First-principles data

HSE06+BSE run on Ta2O5 [No. 12], +2.4% uniaxial strain along [100] finished: binding energy of the lowest Q = 0 exciton = 0.733 eV, excitation energy of the lowest-lying bright excitonic state = 4.043 eV, index of refraction at 589 nm (excitons included) = 2.078 [observed: unstrained Ta2O5 (phase not stated): refractive index 2.28 (at 400 nm)]
HSE06+BSE run on VIn3O7 [No. 160], -2% biaxial strain in the (0001) plane finished: binding energy of the lowest Q = 0 exciton = 1.383 eV, excitation energy of the lowest-lying bright excitonic state = 3.488 eV, index of refraction at 589 nm (excitons included) = 2.048
HSE06+BSE run on NaAg2AlCl6 [R3] finished: binding energy of the lowest Q = 0 exciton = 0.821 eV, index of refraction at 589 nm (excitons included) = 1.908
HSE06+BSE run on CsSrCaO6Cl [R3] finished: binding energy of the lowest Q = 0 exciton = 1.664 eV